amorphous HfO2 with a surface OH density of 6.7 nm⁻², surface O atom (bonded to 2 Hf, and to Hf of the adsorbate; 1.5 Å below the adsorbate-free surface's top heavy atom) beside the adsorbed product of the step O-H* + O-Hf(C5H5)(NMe2)2* → (O)2Hf(C5H5)(NMe2)* + HNMe2 (earlier: HfCp(NMe2)3 binds at O-H and loses NMe2 as HNMe2), θ = 0.84 nm⁻² by r²SCAN ΔSCF on r²SCAN+rVV10 geometries (remark: its lab check passed, but had no case like this; one small patch, and a learned potential made the glass; the product may have lower forms) => O 1s BE (vs. E_vac of the adsorbate-free surface, one-point calibration to experiment) 534.58 eV, O 1s core-level shift with respect to the substrate line 0.23 eV, O 1s initial-state shift vs. the substrate line 0.20 eV, final-state contribution to the O 1s core-level shift relative to the substrate peak 0.03 eV
(101) face of alpha-cristobalite SiO2 carrying 4.9 hydroxyls per square nanometre as single silanols, surface O atom (bonded to Si, and to Ga of the adsorbate; 0.3 Å below the adsorbate-free surface's top heavy atom) beside the adsorbed product of the step O-GaEt2* → O-GaHEt* + CH2=CH2 (earlier: GaEt3 binds at O-H and loses Et as C2H6), θ = 0.61 nm⁻² by r²SCAN ΔSCF on r²SCAN+rVV10 geometries (remark: its lab check passed, but had no case like this; the product may have lower forms) => O 1s BE (vs. E_vac of the adsorbate-free surface, one-point calibration to experiment) 536.39 eV, O 1s core-level shift with respect to the substrate line -1.58 eV, O 1s initial-state shift vs. the substrate line -1.17 eV, final-state contribution to the O 1s core-level shift relative to the substrate peak -0.41 eV
hydroxylated α-Al2O3(0001), with 5.1 terminal OH and 5.1 bridging OH per nm², surface O atom (bonded to H, and to Si of the adsorbate; accepting an H bond from O, donating an H bond to O; 0.3 Å above the adsorbate-free surface's top heavy atom) beside reacted SiH2Cl2 (split into ClH3OSi (with OH from the slab, with no bond to the surface) and Cl (on Al)), coverage 0.73 per nm² by r²SCAN ΔSCF on r²SCAN+rVV10 geometries (remark: its lab check passed, but had no case like this; other products may be lower) => O 1s BE (vs. E_vac of the adsorbate-free surface, one-point calibration to experiment) 537.62 eV, O 1s core-level shift with respect to the substrate line 1.09 eV, O 1s initial-state shift vs. the substrate line 0.54 eV, final-state contribution to the O 1s core-level shift relative to the substrate peak 0.55 eV
hydroxylated anatase TiO2 (001) facet with 4.7 singly coordinated OH groups per nm², surface O atom (bonded to Ti, and to Ti of the adsorbate; 0.4 Å above the adsorbate-free surface's top heavy atom) beside the adsorbed product of the step O-H* + TiCl4 → O-TiCl3* + HCl, θ = 0.78 nm⁻² by r²SCAN ΔSCF on r²SCAN+rVV10 geometries (remark: its lab check passed, but had no case like this; the real surface's full reconstruction is left out; the product may have lower forms) => O 1s BE (vs. E_vac of the adsorbate-free surface, one-point calibration to experiment) 535.65 eV, O 1s core-level shift with respect to the substrate line -0.01 eV, O 1s initial-state shift vs. the substrate line -0.17 eV, final-state contribution to the O 1s core-level shift relative to the substrate peak 0.16 eV